First-principles data

crystal, symmetry, method, V/N [Å3/atom]
PdS2Cl2, C2/m, HSE06+D3(BJ), 20
InGa3Sb4, Pmm2, r2SCAN, 30